First-principles data

* Co$_{2}$P (P-62m, #189): DFT (PBE) total magnetic moment per atom 0.36 Bohr magnetons per atom